Simulation summary

formula, case, method, remark, log10 of the uptake rate on Ru(0001) over that on SiO2 (250 °C)
clean ruthenium (0001) versus OH-terminated amorphous SiO2 (4.1 OH/nm²), "initial uptake of RuO4 after the inhibitor butylphosphonic acid (100 Pa; a full layer wherever it stays), precursor pressure of 10 Pa", transition-state theory on optB88-vdW//r2SCAN+rVV10 (no better than guessing on published processes), "r2SCAN+rVV10 missed its lab check on sticking probabilities; first steps on ideal surfaces, not a film's selectivity; one patch of a glass that a learned potential made; the slab has a lower form; this approach missed its lab check on selectivity; uptake on Ru(0001) may be too low", 1.2